crystal & system & theory & remark & nuclear quadrupole coupling constant C_Q of ¹⁷O [MHz] \\
\hline
reduced-density amorphous InGaZnO4 (ρ = 5.53 g cm⁻³) & O atom (bonded to 1 Ga and 3 Zn; 3.52 Å from the defect) at interstitial H (charge +1; as a hydroxyl; nearest metals Zn at 2.5 Å, Ga at 2.5 Å, Zn at 2.5 Å, Ga at 2.7 Å and Zn at 3.0 Å) & HSE06 on r2SCAN geometries & such values missed their lab check; a learned potential made the glass & -2.09 \\